ordered GeS0.375Se0.625 (P1, #1) by GW (G0W0@r2SCAN) => calculated largest eigenvalue gap in the neighborhood of the Fermi level 1.473 eV, calculated ε(lowest unoccupied) − ε(highest occupied) 1.473 eV